At the binary-encounter-Bethe (BEB) theory on G0W0 levels//ωB97X-D3(BJ) level, gaseous MoHF2 (name: difluorohydridomolybdenum) (remark: not checked against measurements) shows an electron-impact ionization rate constant (Maxwellian EEDF, Te = 2 eV) of 1.8e-16 m³/s, an electron-impact ionization rate constant (Maxwellian EEDF, Te = 3 eV) of 1.5e-15 m³/s, an electron-impact ionization rate constant (Maxwellian EEDF, Te = 5 eV) of 9.4e-15 m³/s and an electron-impact ionization rate constant (Maxwellian EEDF, Te = 10 eV) of 5e-14 m³/s. According to binary-encounter-Bethe (BEB) theory on G0W0 levels//ωB97X-D3(BJ), gaseous CuCp(OH) (name: (cyclopentadienyl)(hydroxo)copper) (remark: not checked against measurements) has an electron-impact ionization rate constant (Maxwellian EEDF, Te = 2 eV) of 4.9e-16 m³/s, an electron-impact ionization rate constant (Maxwellian EEDF, Te = 3 eV) of 3.5e-15 m³/s, an electron-impact ionization rate constant (Maxwellian EEDF, Te = 5 eV) of 2.1e-14 m³/s and an electron-impact ionization rate constant (Maxwellian EEDF, Te = 10 eV) of 1.1e-13 m³/s. According to binary-encounter-Bethe (BEB) theory on G0W0 levels//ωB97X-D3(BJ), gaseous SiF(NH3) (name: amminefluorosilicon) (remark: not checked against measurements) has an electron-impact ionization rate constant (Maxwellian EEDF, Te = 2 eV) of 1.4e-15 m³/s, an electron-impact ionization rate constant (Maxwellian EEDF, Te = 3 eV) of 5.6e-15 m³/s, an electron-impact ionization rate constant (Maxwellian EEDF, Te = 5 eV) of 2.1e-14 m³/s and an electron-impact ionization rate constant (Maxwellian EEDF, Te = 10 eV) of 7.6e-14 m³/s. According to binary-encounter-Bethe (BEB) theory on G0W0 levels//ωB97X-D3(BJ), gaseous AlMe(OAc) (name: (acetato)(methyl)aluminium) (remark: not checked against measurements) has an electron-impact ionization rate constant (Maxwellian EEDF, Te = 2 eV) of 6.4e-16 m³/s, an electron-impact ionization rate constant (Maxwellian EEDF, Te = 3 eV) of 3.7e-15 m³/s, an electron-impact ionization rate constant (Maxwellian EEDF, Te = 5 eV) of 2e-14 m³/s and an electron-impact ionization rate constant (Maxwellian EEDF, Te = 10 eV) of 9.8e-14 m³/s. At the binary-encounter-Bethe (BEB) theory on G0W0 levels//ωB97X-D3(BJ) level, gaseous AlHF (name: fluorohydridoaluminium) (remark: not checked against measurements) shows an electron-impact ionization rate constant (Maxwellian EEDF, Te = 2 eV) of 2.2e-16 m³/s, an electron-impact ionization rate constant (Maxwellian EEDF, Te = 3 eV) of 1.4e-15 m³/s, an electron-impact ionization rate constant (Maxwellian EEDF, Te = 5 eV) of 7.8e-15 m³/s and an electron-impact ionization rate constant (Maxwellian EEDF, Te = 10 eV) of 3.6e-14 m³/s. According to binary-encounter-Bethe (BEB) theory on G0W0 levels//ωB97X-D3(BJ), gaseous Si3Cl8 (name: octachlorotrisilane) (remark: not checked against measurements) has an electron-impact ionization rate constant (Maxwellian EEDF, Te = 2 eV) of 5.5e-16 m³/s, an electron-impact ionization rate constant (Maxwellian EEDF, Te = 3 eV) of 5.7e-15 m³/s, an electron-impact ionization rate constant (Maxwellian EEDF, Te = 5 eV) of 4.3e-14 m³/s and an electron-impact ionization rate constant (Maxwellian EEDF, Te = 10 eV) of 2.4e-13 m³/s. According to binary-encounter-Bethe (BEB) theory on G0W0 levels//ωB97X-D3(BJ), gaseous FeH(CO) (name: carbonylhydridoiron) (remark: not checked against measurements) has an electron-impact ionization rate constant (Maxwellian EEDF, Te = 2 eV) of 3.5e-16 m³/s, an electron-impact ionization rate constant (Maxwellian EEDF, Te = 3 eV) of 2.3e-15 m³/s, an electron-impact ionization rate constant (Maxwellian EEDF, Te = 5 eV) of 1.2e-14 m³/s and an electron-impact ionization rate constant (Maxwellian EEDF, Te = 10 eV) of 5.5e-14 m³/s. At the binary-encounter-Bethe (BEB) theory on G0W0 levels//ωB97X-D3(BJ) level, gaseous BCl3(NHMe2) (name: trichloro(dimethylamine)boron) (remark: not checked against measurements) shows an electron-impact ionization rate constant (Maxwellian EEDF, Te = 2 eV) of 4.3e-16 m³/s, an electron-impact ionization rate constant (Maxwellian EEDF, Te = 3 eV) of 3.9e-15 m³/s, an electron-impact ionization rate constant (Maxwellian EEDF, Te = 5 eV) of 2.7e-14 m³/s and an electron-impact ionization rate constant (Maxwellian EEDF, Te = 10 eV) of 1.4e-13 m³/s. According to binary-encounter-Bethe (BEB) theory on G0W0 levels//ωB97X-D3(BJ), gaseous WOF4(NHMe2) (name: (dimethylamine)tetrafluorooxotungsten) (remark: not checked against measurements) has an electron-impact ionization rate constant (Maxwellian EEDF, Te = 2 eV) of 1e-16 m³/s, an electron-impact ionization rate constant (Maxwellian EEDF, Te = 3 eV) of 1.4e-15 m³/s, an electron-impact ionization rate constant (Maxwellian EEDF, Te = 5 eV) of 1.3e-14 m³/s and an electron-impact ionization rate constant (Maxwellian EEDF, Te = 10 eV) of 9.1e-14 m³/s. At the binary-encounter-Bethe (BEB) theory on G0W0 levels//ωB97X-D3(BJ) level, gaseous GaHMe (name: hydrido(methyl)gallium) (remark: not checked against measurements) shows an electron-impact ionization rate constant (Maxwellian EEDF, Te = 2 eV) of 4.9e-16 m³/s, an electron-impact ionization rate constant (Maxwellian EEDF, Te = 3 eV) of 2.8e-15 m³/s, an electron-impact ionization rate constant (Maxwellian EEDF, Te = 5 eV) of 1.4e-14 m³/s and an electron-impact ionization rate constant (Maxwellian EEDF, Te = 10 eV) of 6e-14 m³/s. At the binary-encounter-Bethe (BEB) theory on G0W0 levels//ωB97X-D3(BJ) level, gaseous InCl3(thf) (name: trichloro(tetrahydrofuran)indium) (remark: not checked against measurements) shows an electron-impact ionization rate constant (Maxwellian EEDF, Te = 2 eV) of 4.6e-16 m³/s, an electron-impact ionization rate constant (Maxwellian EEDF, Te = 3 eV) of 4.4e-15 m³/s, an electron-impact ionization rate constant (Maxwellian EEDF, Te = 5 eV) of 3.2e-14 m³/s and an electron-impact ionization rate constant (Maxwellian EEDF, Te = 10 eV) of 1.7e-13 m³/s. According to binary-encounter-Bethe (BEB) theory on G0W0 levels//ωB97X-D3(BJ), gaseous SbH2(OMe) (name: dihydrido(methoxo)antimony) (remark: not checked against measurements) has an electron-impact ionization rate constant (Maxwellian EEDF, Te = 2 eV) of 3.1e-16 m³/s, an electron-impact ionization rate constant (Maxwellian EEDF, Te = 3 eV) of 2.5e-15 m³/s, an electron-impact ionization rate constant (Maxwellian EEDF, Te = 5 eV) of 1.6e-14 m³/s and an electron-impact ionization rate constant (Maxwellian EEDF, Te = 10 eV) of 7.7e-14 m³/s. At the binary-encounter-Bethe (BEB) theory on G0W0 levels//ωB97X-D3(BJ) level, gaseous BF2Cl (name: chlorodifluoroborane) (remark: not checked against measurements) shows an electron-impact ionization rate constant (Maxwellian EEDF, Te = 2 eV) of 3.9e-17 m³/s, an electron-impact ionization rate constant (Maxwellian EEDF, Te = 3 eV) of 5.1e-16 m³/s, an electron-impact ionization rate constant (Maxwellian EEDF, Te = 5 eV) of 4.8e-15 m³/s and an electron-impact ionization rate constant (Maxwellian EEDF, Te = 10 eV) of 3.4e-14 m³/s. According to binary-encounter-Bethe (BEB) theory on G0W0 levels//ωB97X-D3(BJ), gaseous BF3(SMe2) (name: (dimethyl sulfide)trifluoroboron) (remark: not checked against measurements) has an electron-impact ionization rate constant (Maxwellian EEDF, Te = 2 eV) of 1.2e-16 m³/s, an electron-impact ionization rate constant (Maxwellian EEDF, Te = 3 eV) of 1.3e-15 m³/s, an electron-impact ionization rate constant (Maxwellian EEDF, Te = 5 eV) of 1.2e-14 m³/s and an electron-impact ionization rate constant (Maxwellian EEDF, Te = 10 eV) of 7.6e-14 m³/s. At the binary-encounter-Bethe (BEB) theory on G0W0 levels//ωB97X-D3(BJ) level, gaseous SnOI (name: iodooxotin) (remark: not checked against measurements) shows an electron-impact ionization rate constant (Maxwellian EEDF, Te = 2 eV) of 5.6e-16 m³/s, an electron-impact ionization rate constant (Maxwellian EEDF, Te = 3 eV) of 4e-15 m³/s, an electron-impact ionization rate constant (Maxwellian EEDF, Te = 5 eV) of 2.2e-14 m³/s and an electron-impact ionization rate constant (Maxwellian EEDF, Te = 10 eV) of 9.8e-14 m³/s. At the binary-encounter-Bethe (BEB) theory on G0W0 levels//ωB97X-D3(BJ) level, gaseous GeH2Ph (name: dihydrido(phenyl)germanium) (remark: not checked against measurements) shows an electron-impact ionization rate constant (Maxwellian EEDF, Te = 2 eV) of 8.8e-16 m³/s, an electron-impact ionization rate constant (Maxwellian EEDF, Te = 3 eV) of 5.7e-15 m³/s, an electron-impact ionization rate constant (Maxwellian EEDF, Te = 5 eV) of 3.2e-14 m³/s and an electron-impact ionization rate constant (Maxwellian EEDF, Te = 10 eV) of 1.5e-13 m³/s. According to binary-encounter-Bethe (BEB) theory on G0W0 levels//ωB97X-D3(BJ), gaseous TiCpH2 (name: (cyclopentadienyl)dihydridotitanium) (remark: not checked against measurements) has an electron-impact ionization rate constant (Maxwellian EEDF, Te = 2 eV) of 7.1e-16 m³/s, an electron-impact ionization rate constant (Maxwellian EEDF, Te = 3 eV) of 4.9e-15 m³/s, an electron-impact ionization rate constant (Maxwellian EEDF, Te = 5 eV) of 2.8e-14 m³/s and an electron-impact ionization rate constant (Maxwellian EEDF, Te = 10 eV) of 1.3e-13 m³/s. According to binary-encounter-Bethe (BEB) theory on G0W0 levels//ωB97X-D3(BJ), gaseous SnH3(hmds) (name: (bis(trimethylsilyl)amido)trihydridotin) (remark: not checked against measurements) has an electron-impact ionization rate constant (Maxwellian EEDF, Te = 2 eV) of 8e-16 m³/s, an electron-impact ionization rate constant (Maxwellian EEDF, Te = 3 eV) of 6.9e-15 m³/s, an electron-impact ionization rate constant (Maxwellian EEDF, Te = 5 eV) of 4.7e-14 m³/s and an electron-impact ionization rate constant (Maxwellian EEDF, Te = 10 eV) of 2.4e-13 m³/s. At the binary-encounter-Bethe (BEB) theory on G0W0 levels//ωB97X-D3(BJ) level, gaseous CH2=CHCN (name: acrylonitrile) (remark: not checked against measurements) shows an electron-impact ionization rate constant (Maxwellian EEDF, Te = 2 eV) of 9.9e-17 m³/s, an electron-impact ionization rate constant (Maxwellian EEDF, Te = 3 eV) of 1e-15 m³/s, an electron-impact ionization rate constant (Maxwellian EEDF, Te = 5 eV) of 8.1e-15 m³/s and an electron-impact ionization rate constant (Maxwellian EEDF, Te = 10 eV) of 4.8e-14 m³/s. At the binary-encounter-Bethe (BEB) theory on Hartree-Fock orbitals with an ωB97M-V threshold level, gaseous MgCl(NiPr2) (name: chloro(diisopropylamido)magnesium) (remark: not checked against measurements) shows an electron-impact ionization rate constant (Maxwellian EEDF, Te = 2 eV) of 7.7e-16 m³/s, an electron-impact ionization rate constant (Maxwellian EEDF, Te = 3 eV) of 5.2e-15 m³/s, an electron-impact ionization rate constant (Maxwellian EEDF, Te = 5 eV) of 3.2e-14 m³/s and an electron-impact ionization rate constant (Maxwellian EEDF, Te = 10 eV) of 1.6e-13 m³/s. According to binary-encounter-Bethe (BEB) theory on Hartree-Fock orbitals with an ωB97M-V threshold, gaseous Te(OiPr)2 (name: diisopropoxotellurium) (remark: not checked against measurements) has an electron-impact ionization rate constant (Maxwellian EEDF, Te = 2 eV) of 7.7e-16 m³/s, an electron-impact ionization rate constant (Maxwellian EEDF, Te = 3 eV) of 5.1e-15 m³/s, an electron-impact ionization rate constant (Maxwellian EEDF, Te = 5 eV) of 3e-14 m³/s and an electron-impact ionization rate constant (Maxwellian EEDF, Te = 10 eV) of 1.5e-13 m³/s. At the binary-encounter-Bethe (BEB) theory on Hartree-Fock orbitals with an ωB97M-V threshold level, gaseous Nb(iPr)Cl4 (name: tetrachloro(isopropyl)niobium) (remark: not checked against measurements) shows an electron-impact ionization rate constant (Maxwellian EEDF, Te = 2 eV) of 3.4e-16 m³/s, an electron-impact ionization rate constant (Maxwellian EEDF, Te = 3 eV) of 3.4e-15 m³/s, an electron-impact ionization rate constant (Maxwellian EEDF, Te = 5 eV) of 2.6e-14 m³/s and an electron-impact ionization rate constant (Maxwellian EEDF, Te = 10 eV) of 1.5e-13 m³/s. At the binary-encounter-Bethe (BEB) theory on Hartree-Fock orbitals with an ωB97M-V threshold level, gaseous MoCl5(NCO) (name: pentachloro(isocyanato)molybdenum) (remark: not checked against measurements) shows an electron-impact ionization rate constant (Maxwellian EEDF, Te = 2 eV) of 2.6e-16 m³/s. According to binary-encounter-Bethe (BEB) theory on G0W0 levels//ωB97X-D3(BJ), gaseous FeCpEt(CO) (name: carbonyl(cyclopentadienyl)(ethyl)iron) (remark: not checked against measurements; a ground state's spin is unsure) has an electron-impact ionization rate constant (Maxwellian EEDF, Te = 2 eV) of 1.1e-15 m³/s, an electron-impact ionization rate constant (Maxwellian EEDF, Te = 3 eV) of 6.7e-15 m³/s, an electron-impact ionization rate constant (Maxwellian EEDF, Te = 5 eV) of 3.6e-14 m³/s and an electron-impact ionization rate constant (Maxwellian EEDF, Te = 10 eV) of 1.7e-13 m³/s. According to binary-encounter-Bethe (BEB) theory on G0W0 levels//ωB97X-D3(BJ), gaseous SnHI (name: hydridoiodotin) (remark: not checked against measurements) has an electron-impact ionization rate constant (Maxwellian EEDF, Te = 2 eV) of 8.5e-16 m³/s, an electron-impact ionization rate constant (Maxwellian EEDF, Te = 3 eV) of 5.5e-15 m³/s, an electron-impact ionization rate constant (Maxwellian EEDF, Te = 5 eV) of 2.8e-14 m³/s and an electron-impact ionization rate constant (Maxwellian EEDF, Te = 10 eV) of 1.1e-13 m³/s. At the binary-encounter-Bethe (BEB) theory on G0W0 levels//ωB97X-D3(BJ) level, gaseous SbOCl (name: chlorooxoantimony) (remark: not checked against measurements) shows an electron-impact ionization rate constant (Maxwellian EEDF, Te = 2 eV) of 2.2e-16 m³/s, an electron-impact ionization rate constant (Maxwellian EEDF, Te = 3 eV) of 1.9e-15 m³/s, an electron-impact ionization rate constant (Maxwellian EEDF, Te = 5 eV) of 1.3e-14 m³/s and an electron-impact ionization rate constant (Maxwellian EEDF, Te = 10 eV) of 6.8e-14 m³/s. At the binary-encounter-Bethe (BEB) theory on Hartree-Fock orbitals with an ωB97M-V threshold level, gaseous ZrCl3(OEt) (name: trichloro(ethoxo)zirconium) (remark: not checked against measurements) shows an electron-impact ionization rate constant (Maxwellian EEDF, Te = 2 eV) of 2.5e-16 m³/s. According to binary-encounter-Bethe (BEB) theory on G0W0 levels//ωB97X-D3(BJ), gaseous MnBr(CO)5 (name: bromopentacarbonylmanganese) (remark: not checked against measurements) has an electron-impact ionization rate constant (Maxwellian EEDF, Te = 2 eV) of 6.6e-16 m³/s, an electron-impact ionization rate constant (Maxwellian EEDF, Te = 3 eV) of 4.5e-15 m³/s, an electron-impact ionization rate constant (Maxwellian EEDF, Te = 5 eV) of 2.7e-14 m³/s and an electron-impact ionization rate constant (Maxwellian EEDF, Te = 10 eV) of 1.4e-13 m³/s. At the binary-encounter-Bethe (BEB) theory on G0W0 levels//ωB97X-D3(BJ) level, gaseous HfEt(NMe2)2 (name: bis(dimethylamido)(ethyl)hafnium) (remark: not checked against measurements) shows an electron-impact ionization rate constant (Maxwellian EEDF, Te = 2 eV) of 2.5e-15 m³/s, an electron-impact ionization rate constant (Maxwellian EEDF, Te = 3 eV) of 1.2e-14 m³/s, an electron-impact ionization rate constant (Maxwellian EEDF, Te = 5 eV) of 5.6e-14 m³/s and an electron-impact ionization rate constant (Maxwellian EEDF, Te = 10 eV) of 2.4e-13 m³/s.